DFT results

Q: What does r2SCAN give for the (112) surface plane of tetragonal AgCuHgSiS4 [I-4, tetragonal] (outermost layer a half-occupied layer of S, subsurface 2 S, from the bulk band edges)?
A: The ionisation energy is 5.58 eV.

Q: What does r2SCAN+U give for the (10-1) surface plane of monoclinic Cs2CrH4F10 [P21/c, monoclinic] (outermost layer H, subsurface F, F and F)?
A: The computed surface electronic gap is 0.92 eV.

Task: estimate the r2SCAN result for the (111) surface plane of cubic SmRh3C [Pm-3m, cubic] (outermost layer a half-occupied layer of C, subsurface SmRh3).
Answer: specific surface energy 1.74 J m-2

Q: What does r2SCAN give for a substitutionally disordered alloy of Ca0.2Ba1.8CuO3 [Immm, orthorhombic]?
A: The alloy mixing energy E_mix is 20.8 meV atom⁻¹, the symmetric Margules parameter W is 0.692 eV per shared site, the total spin moment per atom is 0.00 μB/atom, the density ρ is 6.11 g/cm^3 and the excess volume relative to Vegard's law is 0.5 %.